With phonons alone in PBEsol, with the spins held in order, at 300 K, we obtain for Fe2Pt5 (space group C2/c) a phonon-limited mean free path of electrons at 300 K of 13.4 nm and a phonon-limited resistivity at 300 K of 22.15 μΩ cm.

Calculations on monoclinic lithium nickel oxide (LiNi$_3$O$_4$) (space group C2/m) with Boltzmann equation in r2SCAN+U (remark: without scattering by spins) yield a ratio of the best direction's lattice thermal conductivity to the worst's at 300 K by the Boltzmann equation in r2SCAN+U of 1.30, a lattice thermal conductivity in its worst direction at 300 K by the Boltzmann equation in r2SCAN+U of 9.35 W/(m K), a mean lattice thermal conductivity at 300 K by the Boltzmann equation in r2SCAN+U of 10.84 W/(m K) and a mean lattice thermal conductivity in r2SCAN+U at 300 K in grains of 20 nm of 4.3 W/(m K).